Q: What does r²SCAN with HSE06 band edges give for La at the Sr position in SrZnSn(PO4)2 [P-1]?
A: The emission FWHM at 300 K for hole capture in charge state 0 is 0.72 eV.

Task: estimate the r²SCAN with HSE06 band edges result for a H self-interstitial in Ca(OH)Cl [P63mc].
Answer: emission FWHM at 300 K for hole capture in charge state -1 0.79 eV

Task: estimate the r²SCAN+rVV10 with HSE06 band edges result for P at the S position in KLaS2 [R-3m].
Answer: free-to-bound emission linewidth at 300 K (electron capture in charge state 0) 0.39 eV

Task: estimate the r²SCAN with HSE06 band edges result for a P self-interstitial in CuPt-ordered Ga2AsP.
Answer: emission FWHM at 300 K for hole capture in charge state -1 0.28 eV